Computed values

Compound  Space group  System  Method  Surface energy [J/m²]
hexagonal Ti4CuGaN2 (11-20)  P-6m2  5.9 Å film  r²SCAN  2.12